MoHfC [P3m1] was studied in PBEsol (remark: doubtful: it includes the strain energy of another functional's geometry), where its formation energy equals -0.47 eV/atom.